{"formula": "tetragonal BaTiO3", "sg": "P4mm", "case": "Ru on Ba's site", "xc": "DD-RSH-CAM", "remark": "the perfect host is probably unstable at 0 K", "nearest-neighbor Ru-O distance (charge state -2) [Å]": 2.08, "off-centre displacement of the Ru atom at charge -2 [Å]": 1.73}
{"formula": "monoclinic ZrO₂", "sg": "P2₁/c, No. 14", "case": "substitutional Ru impurity at the Zr site", "xc": "DD-RSH-CAM", "nearest-neighbor Ru-O distance (charge state -4) [Å]": 2.05, "off-centre displacement of the Ru atom at charge -4 [Å]": 0.54}
{"formula": "YAG (Y₃Al₅O₁₂)", "sg": "Ia3̄d, No. 230", "case": "substitutional Ru impurity at the Y site", "xc": "DD-RSH-CAM", "nearest-neighbor Ru-O distance (charge state +3) [Å]": 1.87, "off-centre displacement of the Ru atom at charge +3 [Å]": 0.61, "nearest-neighbor Ru-O distance (charge state +2) [Å]": 1.91, "off-centre displacement of the Ru atom at charge +2 [Å]": 0.54, "nearest-neighbor Ru-O distance (charge state +1) [Å]": 1.98, "off-centre displacement of the Ru atom at charge +1 [Å]": 0.55}
{"formula": "tetragonal PbTiO₃", "case": "substitutional Ru impurity at the Ti site", "xc": "r²SCAN", "nearest-neighbor Ru-O distance (charge state -1) [Å]": 1.95, "off-centre displacement of the Ru atom at charge -1 [Å]": 0.32, "nearest-neighbor Ru-O distance (charge state -2) [Å]": 2.04, "off-centre displacement of the Ru atom at charge -2 [Å]": 0.37}